Crystal	Space group	Theory	a-axis thermal pressure coefficient at room temperature [MPa/K]	Thermal pressure coefficient along the b axis at room temperature [MPa/K]	c-axis thermal pressure coefficient at room temperature [MPa/K]
1T-ZrTe2	-	r2SCAN+rVV10	1.5	1.5	0.94
CaNb3O6	Immm, #71	DFT-r2SCAN	2.8	4.8	3.1
Ce2RhIn8	P4/mmm	DFT-r2SCAN	2.8	2.8	2.8
CoGe2	Cmce, #64	DFT-r2SCAN	5.6	5.2	5.1
2H-YCuO2	-	DFT-r2SCAN	0.95	0.95	0.73
Ho2Cu2In	P4/mbm	DFT-r2SCAN	3.2	3.2	3.2
BiSiSe3	R-3, #148	r2SCAN+rVV10	1.1	1.1	0.72
Ba4Al5	P6_3/mmc, #194	DFT-r2SCAN	1.6	1.6	1.3